crystal, space group, system, functional, result
orthorhombic F2O4WZr, No. 47, -, DFT (PBE), length of lattice vector a 3.911 Å; cell parameter along the b axis 4.149 Å; c lattice constant 7.982 Å; crystal density 4.834 g cm⁻³; average nearest-neighbor distance ⟨d_NN⟩ 1.939 Å
tetragonal Ge, No. 96, +2.4% uniaxial strain along [110], DFT (PBE), mean lateral strain ε_lat -0.601 %